Simulation summary

With RPBE//r²SCAN+rVV10, we obtain for the reaction Ge2H6(g) → GeH3* + GeH3* (dissociative adsorption) at the two atoms of one dimer (bare Si and bare Si) on hydrogen-covered Si(001)-(2×1) surface, apart from the reaction site, with one arsenic atom directly underneath that site (2.36 nm² cell) (remark: not checked against measurements) a precursor-state adsorption energy before reaction (negative = bound) of 0.34 eV and an energy of reaction, from isolated reactants to product of -1.03 eV.

With RPBE//r²SCAN+rVV10, we obtain for the reaction Mg(C5H5)2(g) + H* → MgC5H5* + C5H6(g) (exchange with a surface group; the molecule's C atom bonds to the surface group's H atom, and the rest of the molecule stays on the surface) at a surface N adatom on In₀.₂₅Ga₀.₇₅N (0001) growth surface, 2×2, with N adatoms and H surface coverage (1.11 nm² cell) (remark: not checked against measurements; one random arrangement of the alloy) a precursor-state adsorption energy before reaction (negative = bound) of 0.06 eV, a reaction energy from separated reactants to separated products of 0.75 eV, a reaction energy from separated reactants to adsorbed products, before desorption of 1.18 eV and a product desorption energy of -0.43 eV.

Calculations on the etch step COF2(g) → COF (on 1 Hf and 1 O) + F (on 2 Hf) (COF2 breaking its C-F bond) on clean (001) facet of m-HfO₂ (1.06 nm² cell) with ωB97M-V//r²SCAN+rVV10 (remark: not checked against measurements; the surface is metastable, as it has a lower form) yield an adsorption energy of the unreacted molecule (negative = exothermic) of -0.92 eV and a reaction energy referenced to the separated reactants of -3.70 eV.

Calculations on the reaction Si-H* + SiH(NMe2)3 → Si-SiH(NMe2)2* + HNMe2 (ligand exchange on a hydrogen-ended surface) on Si0.5Ge0.5(100)-(2×1), with one H on each dimer atom (1.22 nm² cell) with r²SCAN+rVV10 (remark: not checked against measurements; one random arrangement of the alloy) yield a precursor-state adsorption energy before reaction (negative = bound) of -0.58 eV, a reaction energy from separated reactants to separated products of 0.12 eV and a reaction energy from separated reactants to adsorbed products, before desorption of 0.26 eV.

With rev-vdW-DF2//r²SCAN+rVV10, we obtain for the reaction In(CH3)3(g) → In(CH3)2* + CH3* (dissociative adsorption; In(CH3)2 goes to the P atom and CH3 to the In atom) at the two atoms of one dimer (bare In and bare P) on clean mixed-dimer InP(001)-(2×4) surface (2.77 nm² cell) (remark: not checked against measurements) a precursor-state adsorption energy before reaction (negative = bound) of -0.77 eV and an energy of reaction, from isolated reactants to product of -1.17 eV.

Calculations on the etch step HF(g) → F (on 1 Ti) + H (on 1 O) (HF splitting its H-F bond, starting over Ti and O) on fluorinated anatase TiO2(001), with 4.7 terminal F per nm² (1.28 nm² cell) with HSE06-D3(BJ)//r²SCAN+rVV10 (remark: not checked against measurements) yield an adsorption energy of the unreacted molecule (negative = exothermic) of -0.27 eV and a reaction energy referenced to the separated reactants of -0.70 eV.

Calculations on the reaction O-GaMe2* + NH2 → O-GaMe(CH2)* + NH3 (hydrogen abstraction by a radical; following O-H* + GaMe3 → O-GaMe2* + CH4; the grafted Ga is bonded to one O and one OH of the surface) on α-cristobalite SiO₂(101) at a hydroxyl coverage of 4.9 nm⁻² (one OH per silanol Si) (1.63 nm² cell) with HSE06-D3(BJ)//r²SCAN+rVV10 (remark: not checked against measurements; no other adsorption site was searched) yield an energy of adsorption of the unreacted species (exothermic taken as negative) of -0.53 eV.

Calculations on the ligand transfer F* + SiCl4 → Cl* + SiFCl3, which hands Cl to a top In atom (originally bonded to 3 O and 3 F) on fluorinated (111) surface of cubic bixbyite In₂O₃, 3.4 F atoms/nm² (1.78 nm² cell) with r²SCAN+rVV10 (remark: not checked against measurements) yield an adsorption energy of the unreacted molecule (negative = exothermic) of -0.50 eV, a reaction energy from the separated reactants to the separated products of -0.93 eV, a reaction energy from the separated reactants to the adsorbed products, before desorption of -1.49 eV and an E_des of the gaseous product of 0.57 eV.

With ωB97M-V//r²SCAN+rVV10, we obtain for the reaction Si3H8(g) + H* → Si2H5* + SiH4(g) (exchange with a surface group; the molecule's Si atom gives one of its own H atoms to the leaving group, and takes the surface's) at a surface Si atom on H-covered Si(110) (1.25 nm² cell) (remark: not checked against measurements) a precursor-state adsorption energy before reaction (negative = bound) of -0.42 eV, a reaction energy from separated reactants to separated products of -0.30 eV, a reaction energy from separated reactants to adsorbed products, before desorption of -0.50 eV and a product desorption energy of 0.20 eV.

Calculations on the reaction AlMe3 → AlMe2* + Me* (dissociative adsorption) on uncovered Rh(111) surface (0.99 nm² cell) with rev-vdW-DF2//r²SCAN+rVV10 (remark: not checked against measurements; its electronic state is in doubt; r2SCAN+rVV10's magnetism here may be an artefact) yield a precursor-state adsorption energy before reaction (negative = bound) of -2.20 eV and an energy of reaction, from isolated reactants to product of -2.23 eV.

Calculations on the reaction H2(g) + Cl* → H* + HCl(g) (exchange with a surface group; the two bonds swap partners) at a surface Si atom at a step's edge on stepped 4H-SiC(000-1) surface with bilayer steps, H-terminated except at the reaction site (a neighbouring Si bears H, 2.62 nm² cell) with rev-vdW-DF2//r²SCAN+rVV10 (remark: not checked against measurements) yield a precursor-state adsorption energy before reaction (negative = bound) of -0.05 eV, a reaction energy from separated reactants to separated products of 0.98 eV, a reaction energy from separated reactants to adsorbed products, before desorption of 0.70 eV and a product desorption energy of 0.27 eV.

Calculations on the etch step *GaCl + HCl(g) → *GaCl-Cl + H (on 1 N) (HCl splitting its H-Cl bond) on GaN(0001), with three Cl for every four top Ga atoms (at a site where one N atom starts bonded to Ga at 1.93, Ga at 1.94, Ga at 1.95, Ga at 1.98 Å, 1.05 nm² cell) with r²SCAN+rVV10 (remark: not checked against measurements; the polar slab has an unscreened field) yield an adsorption energy of the unreacted molecule (negative = exothermic) of -0.20 eV and a reaction energy referenced to the separated reactants of 0.77 eV.

With HSE06-D3(BJ)//r²SCAN+rVV10, we obtain for the reaction BCl3(g) + H* → BCl2* + HCl(g) (exchange with a surface group; the two bonds swap partners) at a surface Ge atom on H/Ge(111) (1.25 nm² cell) (remark: not checked against measurements) a precursor-state adsorption energy before reaction (negative = bound) of -0.35 eV, a reaction energy from separated reactants to separated products of 0.39 eV, a reaction energy from separated reactants to adsorbed products, before desorption of 0.18 eV and a product desorption energy of 0.21 eV.

Calculations on the ligand transfer F* + Al(CH3)3 → CH3* + AlF(CH3)2, which hands CH3 to the added Zr atom (originally bonded to 6 F) on β-ZrF₄(100) carrying one extra ZrF₄ formula unit (1.54 nm² cell) with r²SCAN+rVV10 (remark: not checked against measurements) yield an adsorption energy of the unreacted molecule (negative = exothermic) of -1.34 eV, a reaction energy from the separated reactants to the adsorbed products, before desorption of -1.64 eV and an energy of the separated products relative to the separated reactants, in the most stable surface configuration found of 0.24 eV.

Calculations on the reaction Ga(C2H5)3(g) → Ga(C2H5)2* + C2H5* (dissociative adsorption) at the two atoms of one dimer (bare As and bare As) on β phase of the clean GaAs(001)-c(4×4) surface (the dimer is the middle one of its block, 1.28 nm² cell) with rev-vdW-DF2//r²SCAN+rVV10 (remark: not checked against measurements) yield a precursor-state adsorption energy before reaction (negative = bound) of -0.72 eV and an energy of reaction, from isolated reactants to product of -1.24 eV.

Calculations on the reaction NH2* + aniline → NHPh* + NH3 (surface group's replacement) on AlN(10-10), with one NH2 on each top Al and one H on each top N (0.93 nm² cell) with HSE06-D3(BJ)//r²SCAN+rVV10 (remark: not checked against measurements) yield an energy of adsorption of the unreacted species (exothermic taken as negative) of -0.70 eV, a reaction energy from separated reactants to separated products of -0.32 eV, a net energy change from isolated reactants to isolated products at the most favorable site examined of -0.39 eV and a reaction energy from isolated reactants to adsorbed products (before desorption) of 0.81 eV.